PET-OMat-S (machine-learned potential) gives TiAs2 (titanium diarsenide) [P6_422] a formation enthalpy of -0.49 eV/atom.